{"compound": "BaPbSe3", "space_group": "C2/m", "method": "PET-MAD-S 1.6 (machine-learned potential)", "formation energy [eV/atom]": -1.06}
{"compound": "Ti3W5", "space_group": "Pmm2", "method": "r²SCAN", "ρ_calc [g/cc]": 13.62, "mean nearest-neighbor separation [Å]": 2.595, "a-axis lattice constant [Å]": 5.040, "b lattice parameter [Å]": 5.090, "unit cell dimension c [Å]": 5.051, "mean distance between the titanium site and the 14 closest atoms [Å]": 2.942}
{"compound": "RaSrBr4", "space_group": "R-3m", "method": "r²SCAN", "total (electronic + ionic) dielectric constant": 8.1}
{"compound": "MgRuGa", "space_group": "Pmmm", "method": "r²SCAN", "a-axis lattice constant [Å]": 2.953, "b lattice parameter [Å]": 4.022, "unit cell dimension c [Å]": 4.559, "ρ_calc [g/cc]": 5.984, "mean nearest-neighbor separation [Å]": 2.568}
{"compound": "TiRhAs", "space_group": "F-43m", "method": "PBEsol", "hole effective mass (harmonic mean over directions) [m0]": 0.587, "isotropic shear modulus μ (Hill approximation) [GPa]": 59.83, "Young's modulus E in the Hill approximation [GPa]": 160.9, "elastic tensor component C11 [GPa]": 228.7, "elastic tensor component C12 [GPa]": 144.8}
{"compound": "Cd2SnO4", "space_group": "Pbam", "system": "(100) plane strained biaxially by +2.4%", "method": "DD-r2SCANH", "calculated band gap [eV]": 2.70}
{"compound": "InGaAlP3", "space_group": "P3m1", "method": "MACE-MPA-0 (machine-learned potential)", "average volume per atom [Å^3/atom]": 22.7}
{"compound": "Ba2SnO4", "space_group": "Pbam", "method": "PBEsol", "total (electronic + ionic) dielectric constant": 15.8}
{"compound": "MnNi5", "space_group": "P4/mmm", "method": "PBEsol", "remark": "not the ground state", "density of states N(E) averaged over approximately E_F ± 0.2 eV [states/eV per atom]": 1.708, "spin polarization P close to the Fermi level [%]": -36.01, "isotropic shear modulus μ (Hill approximation) [GPa]": 115.0, "Young's modulus E in the Hill approximation [GPa]": 289.9, "elastic tensor component C11 [GPa]": 383.9, "elastic tensor component C12 [GPa]": 56.14}
{"compound": "Fe6Co3Si2Ge", "space_group": "C2/m", "method": "PBEsol", "remark": "doubtful: it relaxed to a cell whose proportions differ from the given one's by over 8%", "magnetic moment [μ_B/atom]": 1.23}
{"compound": "LiFeI4", "space_group": "I-4", "method": "r²SCAN", "B_0 [GPa]": 7}
{"compound": "BaRh3Ge2", "space_group": "P6/mmm", "method": "PBEsol", "ρλ product along [001] [10⁻¹⁶ Ω m²]": 9.164, "polycrystalline Poisson's ratio ν (Hill average)": 0.281, "longitudinal sound speed in the polycrystalline material [km s⁻¹]": 5.101, "aggregate shear-wave velocity V_S [km s⁻¹]": 2.817, "elastic-constant Debye temperature T_D [K]": 357.6}
{"compound": "alpha-AlF3", "method": "PET-OMAD-S (machine-learned potential)", "elastic tensor component C44 [GPa]": 64.41, "highest zone-center phonon frequency of the computed cell [cm-1]": 686.3, "polycrystalline Poisson's ratio ν (Hill average)": -0.022, "longitudinal sound speed in the polycrystalline material [km s⁻¹]": 5.996, "aggregate shear-wave velocity V_S [km s⁻¹]": 4.284, "elastic-constant Debye temperature T_D [K]": 617.3}
{"compound": "MoRuNiAl", "space_group": "F-43m", "method": "HSE06", "magnetic moment [μ_B/atom]": 0.75}
{"compound": "TiCoAl2", "space_group": "P4/mmm", "method": "PBEsol", "formation energy [eV/atom]": -0.40}
{"compound": "Mo2WAl", "space_group": "P4/mmm", "method": "LDA", "average volume per atom [Å^3/atom]": 14.9}
{"compound": "Ge4As3PSe4", "space_group": "P1", "method": "r2SCAN+D3(BJ)", "formation energy [eV/atom]": -0.13}
{"compound": "Al5N2P2Sb", "space_group": "R3m", "method": "PBEsol", "formation energy [eV/atom]": -0.42}
{"compound": "inverse perovskite Sr3SnO", "method": "r2SCAN50+SOC", "average volume per atom [Å^3/atom]": 26.8}
{"compound": "AgBi3S6", "space_group": "P-1", "system": "ε_[010] = -1.6%, uniaxial", "method": "r²SCAN", "strain energy E_s [meV atom⁻¹]": 1.316, "σ (uniaxial, tension positive) [GPa]": -1.075}
{"compound": "Sc6CoNi3Zn2", "space_group": "I4mm", "method": "r²SCAN", "a-axis lattice constant [Å]": 4.504, "unit cell dimension c [Å]": 19.39, "ρ_calc [g/cc]": 5.366, "mean nearest-neighbor separation [Å]": 2.743, "shortest Zn–X distance (X in the first shell) [Å]": 2.854, "distance from Zn to its farthest first-shell neighbor [Å]": 3.317}
{"compound": "Ge3Si2C3", "space_group": "Fmm2", "method": "HSE06", "calculated band gap [eV]": 0.92}
{"compound": "Zn2CdS2Se", "space_group": "P3m1", "method": "HSE06", "average volume per atom [Å^3/atom]": 18.5}
{"compound": "CdI2-type HfSe2", "method": "evGW0@PBEsol", "calculated band gap [eV]": 1.24, "experiment": "band gap 1.1 eV"}